AlInPt (F-43m) (+3.6% biaxial strain in the (001) plane, other dimensions held) was studied in PET-OMat-S (machine-learned potential), where its E_strained − E_unstrained equals 33.63 meV per atom and its mean in-plane stress (negative in compression) equals 6.819 GPa.
Within PBE, a two-dimensional (2D) nanosheet of HfSeTe (+2.4% biaxial strain in its plane) is found to have an E_strained − E_unstrained of 8.964 meV per atom and an average in-plane stress (tensile positive) of 1.317 N/m.
Within MACE-MPA-0 (machine-learned potential), C15 Ir2Sc (Fd-3m) (-0.8% biaxial strain in the (110) plane) is found to have an E_strained − E_unstrained of 2.306 meV per atom and a mean in-plane stress (negative in compression) of -2.796 GPa.
PbSiGe2 (P3m1) (+2.4% shear strain between [11-20] and [1-100]) was studied in r2SCAN+rVV10 (remark: doubtful: it includes the strain energy of another functional's geometry), where its E_strained − E_unstrained equals 1.616 meV per atom.